Calculated properties

Calculations on the etch step *CoCl2 + *Cl → CoCl3(g) (the Co is an adatom, and takes Cl from the terrace) on Co(0001) + 1.2 Cl nm⁻² (terrace) (simulation cell with a 0.84 nm² cross-section parallel to the surface) with r2SCAN+rVV10 (remark: the saddle may be that of another motion) yield a transition-state Bader charge of the reacting Cl atom of -0.57 e. Calculations on the etch step *WO2Cl + *Cl → WO2Cl2(g) (the W is an adatom, and takes Cl from the terrace) on W(110) + 5.3 Cl nm⁻² (terrace) (simulation cell with a 1.13 nm² cross-section parallel to the surface) with r2SCAN+rVV10 yield a transition-state Bader charge of the reacting Cl atom of -0.60 e. With r2SCAN+rVV10, we obtain for the reaction MoO2Cl2 → MoO2Cl* + Cl* at a full inhibitor layer of acetylacetone (enol) (bound by Hacac → C5H7O2* + ½ H2; 3.3 per nm²) on pristine Mo(110) (cell footprint 1.54 nm²) (remark: an unconfirmed saddle) a transition-state Bader charge of the reacting Cl atom of -0.60 e. Calculations on the etch step *PtCl2 + *Cl → PtCl3(g) (the Pt is an adatom, and takes Cl from the terrace) on Pt(111) with 3.7 Cl per nm² on its terrace (1.07 nm² cell) with r2SCAN+rVV10 (remark: its electronic state is in doubt) yield a transition-state Bader charge of the reacting Cl atom of -0.41 e. Calculations on the etch step *RuO2Cl + *Cl → RuO2Cl2(g) (the Ru is an adatom, and takes Cl from the terrace) on Ru(0001) + 6.0 Cl nm⁻² (terrace) (simulation cell with a 1.01 nm² cross-section parallel to the surface) with r2SCAN+rVV10 (remark: the saddle may be that of another motion) yield a transition-state Bader charge of the reacting Cl atom of -0.47 e. With r2SCAN+rVV10, we obtain for the etch step *NbCl + *Cl → NbCl2(g) (the Nb is an adatom, and takes Cl from the terrace) on Nb(110) + 0.8 Cl nm⁻² (terrace) (simulation cell with a 1.23 nm² cross-section parallel to the surface) a transition-state Bader charge of the reacting Cl atom of -0.74 e. Calculations on the reaction TiCl4 → TiCl3* + Cl* at a full inhibitor layer of acetylacetone (enol) (bound by Hacac → C5H7O2* + ½ H2; 3.4 per nm²) on clean TiN(100) surface (cell footprint 1.78 nm²) with r2SCAN+rVV10 yield a transition-state Bader charge of the reacting Cl atom of -0.69 e. Calculations on the etch step *TaCl + *Cl → TaCl2(g) (the Ta is an adatom, and takes Cl from the terrace) on Ta(110) + 3.3 Cl nm⁻² (terrace) (simulation cell with a 1.23 nm² cross-section parallel to the surface) with r2SCAN+rVV10 yield a transition-state Bader charge of the reacting Cl atom of -0.73 e. Calculations on the reaction Ru(tmm)(CO)3 → Ru(tmm)(CO)2* + CO (Ru(tmm)(CO)3 = tricarbonyl(trimethylenemethane)ruthenium) on α-cristobalite SiO2(101) at a coverage of 4.9 Cl nm⁻² (cell footprint 1.63 nm²) with r2SCAN+rVV10 yield a transition-state Bader charge of the reacting Cl atom of -0.77 e, a transition-state Bader charge of the reacting Ru atom of 0.83 e and a transition-state Bader charge of the reacting C atom of 1.17 e. Calculations on the reaction GaCl3(g) → GaCl2* + Cl* (dissociative adsorption; GaCl2 goes to the Ga adatom and Cl to the Ga rest atom) at an adatom and the nearest rest atom (bare Ga and bare Ga) on clean GaN(0001) 2x2, Ga adatom model (cell cross-section 1.05 nm² parallel to the surface) with r2SCAN+rVV10 (remark: the saddle may be that of another motion) yield a transition-state Bader charge of the reacting Cl atom of -0.68 e. With r2SCAN+rVV10, we obtain for the etch step *Ag + *Cl → AgCl(g) (the Ag is an adatom, and takes Cl from the terrace) on Ag(111) with 0.9 Cl per nm² on its terrace (1.15 nm² cell) (remark: the saddle may be that of another motion) a transition-state Bader charge of the reacting Cl atom of -0.59 e. With r2SCAN+rVV10, we obtain for the reaction (O)2HfCl2* + H2O → (O)2HfCl(OH)* + HCl (co-reactant's ligand exchange; following O-H* + HfCl4 → O-HfCl3* + HCl and then O-H* + O-HfCl3* → (O)2HfCl2* + HCl; the grafted Hf is bonded to two O of the surface) on hydroxylated monoclinic HfO2(-111) with 2.3 terminal and 2.3 bridging OH/nm² (cell cross-section 1.31 nm² parallel to the surface) (remark: the reference surface relaxed to a lower form; the saddle covers only part of the step) a transition-state Bader charge of the reacting Cl atom of -0.71 e, a transition-state Bader charge of the reacting O atom of -1.24 e and a transition-state Bader charge of the reacting H atom of 0.63 e. Calculations on the ligand transfer Cl* + Hhfac → hfac* + HCl, which hands hfac to a top Mg atom (originally bonded to 5 Cl) on (10-14) surface of MgCl2 (simulation cell with a 1.56 nm² cross-section parallel to the surface) with r2SCAN+rVV10 (remark: the saddle may be that of another motion) yield a transition-state Bader charge of the reacting Cl atom of -0.33 e, a transition-state Bader charge of the reacting H atom of 0.34 e and a transition-state Bader charge of the reacting O atom of -1.27 e. With r2SCAN+rVV10, we obtain for the reaction SiH3Cl(g) → SiH3* + Cl* (dissociative adsorption) at two neighbouring top atoms (bare Si and bare Si) on otherwise hydrogen-covered 4H-SiC(0001) (cell cross-section 0.98 nm² parallel to the surface) (remark: its electronic state is in doubt) a transition-state Bader charge of the reacting Cl atom of -0.78 e.